Q: What does r2SCAN meta-GGA give for Al4Ca2CuZn3 [P-4m2, #115]?
A: The colour CIELAB (L*) is 78, the colour CIELAB (a*) is -2, the colour CIELAB (b*) is -2 and the colour CIELAB (C*) is 3.

Q: What does r2SCAN meta-GGA give for CoNbRu2 [P4/mmm, #123]?
A: The colour CIELAB (L*) is 84, the colour CIELAB (a*) is 0.00, the colour CIELAB (b*) is -1 and the colour CIELAB (C*) is 1.